DFT results

According to r2SCAN meta-GGA, fcc Ir (Fm-3m) has a net magnetic moment μ of 0.0 Bohr magnetons per atom.